Computed values

Formula & Space group & Case & Theory & Result \\
\hline
F6 Fr2 Lu1 Rb1 (110) & No. 225 & film thickness 10.2 Å & HSE06 & electron affinity χ 1.62 eV \\
Al1 Mg2 S8 Ti3 & No. 166 & neutral Al-on-Ti antisite defect, 28 atoms/cell & HSE06 & DOS within ~0.4 eV of E$_F$ 0.002 states/eV per atom; net magnetic moment of the simulation cell (spin only) 5 μB; largest single-site spin moment (m$_{max}$) 0.863 μB \\
O1 Ru1 Zr3 & - & (110) slab, ~9 Å thick, indexed on the ordered crystal's axes & TASK & DOS within ~0.2 eV of E$_F$ 0.636 states/eV per atom \\
Ba1 O5 Sr1 Y2 & No. 8 & - & PBEsol & polycrystalline shear wave velocity 2.918 km/s; Debye temperature from elastic constants 382.4 K \\
Mg1 S3 Zn2 (100) & No. 36 & film thickness 11.6 Å & HSE06 & calculated bandgap energy 4.01 eV \\
B4 Fe3 & No. 71 & - & PBEsol & lattice parameter a 2.822 Å; lattice parameter b 2.956 Å; lattice parameter c 12.59 Å; ρ$_{calc}$ 6.666 g/cm3; nearest-neighbor distance averaged over all atoms 1.896 Å; separation of the closest pair of atoms 1.707 Å \\
Se3 Sn6 Te2 & No. 5 & - & r2SCAN & DOS within ~0.4 eV of E$_F$ 0.369 states/eV per atom \\
La1 Sc1 Zn2 & No. 123 & - & HSE06 & calculated bandgap energy 0.00 eV \\